GGA-PBE run on SnBiSbS4, As atom occupying a S lattice site (next to 3 Sb and 3 Sn) in a sheet, 1 out of 16 finished: lattice parameter along the a axis = 4.047 angstrom, out-of-plane distance between the outermost atoms = 9.959 angstrom, average of the 6 shortest interatomic distances from the doping site = 2.909 angstrom, relative change in area per atom = 1.357 %